Calculated properties

## Ga<sub>6</sub>AlAs<sub>7</sub> (space group #160), uniaxial strain ∥ [1-100]: -3%
DFT-PBEsol results
lattice constant a: 3.927 Å
lattice constant c: 68.96 Å
density: 5.143 g/cm³
mean distance to the nearest neighbour: 2.424 Å
shortest distance from Al to its first shell of neighbours: 2.427 Å
longest distance from Al to its first shell of neighbours: 2.459 Å

## Mn<sub>2</sub>PbSn<sub>2</sub>O<sub>8</sub> (space group #5)
PBE+U results
lattice constant a: 9.417 Å
lattice constant b: 6.465 Å
lattice constant c: 7.556 Å
β of the conventional cell: 114.5 °

## Sr<sub>2</sub>HfZrO<sub>6</sub> (space group #87)
DFT-PBEsol results
lattice constant a: 5.725 Å
lattice constant c: 8.297 Å
density: 6.605 g/cm³
mean distance to the nearest neighbour: 2.176 Å

## Ni<sub>2</sub>GeSi (space group #123)
DFT-PBE results
lattice constant a: 2.781 Å
lattice constant c: 6.570 Å
density: 7.125 g/cm³
mean distance to the nearest neighbour: 2.479 Å

## NiPt2P2O10 (space group P21/c)
PBE+U results
lattice constant a: 7.185 Å
lattice constant b: 7.745 Å
lattice constant c: 7.291 Å
β of the conventional cell: 118.9 °

## CaMn<sub>2</sub>O<sub>4</sub> (space group #15)
DFT-PBE results
lattice constant a: 8.203 Å
lattice constant b: 9.776 Å
lattice constant c: 5.805 Å
density: 4.313 g/cm³
mean distance to the nearest neighbour: 1.969 Å
β of the conventional cell: 134.9 °
experimental value: CaMn2O4 (marokite, Pbcm): density 4.64 g/cm³ (single crystal)

## hexagonal close-packed osmium, external pressure of 6 GPa
DFT-PBE results
lattice constant a: 2.740 Å
lattice constant c: 4.328 Å
density: 22.45 g/cm³
mean distance to the nearest neighbour: 2.681 Å
shortest distance from Os to its first shell of neighbours: 2.681 Å
longest distance from Os to its first shell of neighbours: 2.740 Å
experimental value: Os (hcp, P63/mmc) at ambient pressure: density 22.59 g/cm³; Os (hexagonal, P63/mmc) at ambient pressure: a = 2.75, c = 4.319 Å

## CdPbO<sub>2</sub> (space group #99), external pressure of 4.5 GPa
rev-vdW-DF2 results
lattice constant a: 4.225 Å
lattice constant c: 3.559 Å
density: 9.192 g/cm³
mean distance to the nearest neighbour: 2.258 Å
shortest distance from Cd to its first shell of neighbours: 2.210 Å
longest distance from Cd to its first shell of neighbours: 2.210 Å